| Crystal | Symmetry | System | Functional | Density of states N(E) averaged over approximately E$_F$ ± 0.4 eV [states/eV per atom] |
|---|---|---|---|---|
| Ca$_2$Mg$_3$Au$_2$Ga | Cm, No. 8 | neutral missing Au atom (next to 3 Ca, 1 Ga and 5 Mg), 48-atom simulation cell | vdW-DF-cx | 0.489 |